First-principles data

optB88-vdW run on Ti3MoSi8 (P2/m) finished: calculated band gap = 0.00 eV
HSEsol run on tetragonal SrHfO₃ (No. 140) finished: calculated band gap = 5.69 eV [experiment: SrHfO3 (cubic perovskite, Pm-3m): band gap = 6.1 eV]